With r2SCAN meta-GGA, we obtain for BiP₂O₆ (Cmcm) a N(EF) including spin-orbit coupling of 0.05 per eV per atom.